Computed values

rev-vdW-DF2 gives the band of the umbrella of CH3 bonded to Si (one mode per cell) at the reacting site before the step SiMe3* → SiMe2* + Me* (earlier: SiMe3(NMe2) dissociates at its bond to NMe2) on bare Ru(0001) (1.0 nm² cell) (remark: not checked against measurements) an integrated IR absorption intensity per cell, polarised along the surface normal of 1.2 km/mol. hybrid DFT (HSE06) predicts that a dangling bond on an As atom bonded to two Ga and one As, near the interface of Al2O3 deposited on the As-terminated GaAs(001) surface (1.2 Å into the GaAs from interface 1, the upper As-terminated (001) face of GaAs against Al2O3, total charge -1, reaction: As-H + H in a bond of the channel → bare As + H2) (remark: one path at one site in one model; the bonds that change differ from those named; more than one step, with one saddle converged; not checked against measurements) has an energy of the transition state relative to the neutral dangling bond alone, H2 in the gas and an electron at the conduction edge of GaAs of 0.17 eV. RPBE//rev-vdW-DF2 gives N2H4* → 2 NH2* on Cp-precovered Rh(111) (1.3 Cp/nm²) (supercell area of 1.57 nm²) (remark: not checked against measurements) a reaction energy at infinite separation of the adsorbed species of -1.30 eV. HSE06 on r2SCAN geometries gives an O atom (neighbours Ga at 1.86 Å (which has 4 O), Zn at 1.96 Å (4 O), Zn at 2.04 Å (4 O), Zn at 2.05 Å (2 O); 2.43 Å from the defect) at an O vacancy with one H 2.6 Å away (charge -1; as H on metal; the missing O was bonded to 1 Ga and 2 Zn; the metals nearest to the vacant site are Zn at 1.4 Å, Zn at 1.5 Å, Zn at 1.8 Å, Ga at 2.5 Å and Zn at 2.9 Å) in Ga-Zn-O in the amorphous phase (Ga:Zn at. ratio 1:5) (remark: such values missed their lab check; a learned potential made the glass; it may ionize in a larger cell; metals trap two of the electrons, and in HSE06 such forms are almost never as stable as charge +1) a ¹⁷O quadrupole coupling constant (C_Q) of -2.71 MHz and an EFG asymmetry parameter η of 0.44. HSE06 on r2SCAN geometries gives a-SiO2 (low density) containing one interstitial Rh atom (charge -1, Fermi level at mid-gap, mean over cells' lowest sites) (remark: not checked against measurements; the glass is a bond-switching model) a solution energy relative to an isolated Rh atom of 0.96 eV. hybrid DFT (HSE06) predicts that Bi on Ga's site in GaAlSb2 [P-4m2] (an ordered alloy) has a lowest stable net charge of 0.00 e. r2SCAN+rVV10 predicts that an unsupported 5-cation-layer (101) slab cleaved from ferroelectric o-ZrO2 (Pca21) (polar axis c, bare) (remark: not checked against measurements; it may have no barrier to the lower form; only metastable) has a cation interlayer distance d_1,2, counted from the positive polar face of 1.848 Å, a cation interlayer distance d_2,3, counted from the positive polar face of 1.719 Å, a cation interlayer distance d_3,4, counted from the positive polar face of 1.812 Å and a cation interlayer distance d_4,5, counted from the positive polar face of 1.713 Å. DFT (LDA) gives (Y, W) co-doped monoclinic ZrO2 (P21/c) with 6.25% Y and 3.12% W on the cation sites (stress-free, one quasi-random Zr29Y2WO64 cell) (remark: not checked against measurements) a ΔE relative to the polar Pca2_1 phase of -32.2 meV per formula unit. r2SCAN+rVV10 predicts that B1-phase ZnO with Sc occupying 12.5% of the cation sites and 6.25% of the cation sites vacant for charge compensation (stress-free, one quasi-random Zn39Sc6O48 cell) has a V/N_cation of 19.57 Å^3. r2SCAN+rVV10 predicts that the reaction La-O + HF → La-F + H-O of one molecule with one La-O bond in La2Hf2O7 with an amorphous structure (at one 2.28 Å bond picked for a low product, with the attacked La bonded to 7 O, and the leaving O to 3 La at angles of 91° and 147° to the bond) (remark: this method missed its lab check on reaction energies; a learned potential made the glass; other bonds change too; the search is unsure in glasses with a metal; the molecule falls apart with no barrier) has a Gibbs free energy of reaction at 25 °C with each gas at 1 bar of -1.77 eV, a Gibbs free energy of reaction at 400 °C with each gas at 1 bar of -1.20 eV and a Gibbs free energy of reaction at 900 °C with each gas at 1 bar of -0.47 eV. hybrid DFT (HSE06) predicts that the Cl-for-O substitution in amorphous In-Ga oxide with 1 In to every 5 Ga (remark: a learned potential made the glass; not checked against measurements; the sites that gave a value needn't be typical) has a standard deviation over sites of the reaction energy for filling the O vacancy from ½Cl2 (charge +2 when empty, +1 when filled, Fermi level at the CBM) of 0.72 eV. DFT (PBEsol) predicts that rock salt AlN with Ga on 16.7% of the cation sites and Y on 16.7% of the cation sites (stress-free, one quasi-random Al32Ga8Y8N48 cell) (remark: not checked against measurements) has an a of 4.254 Å.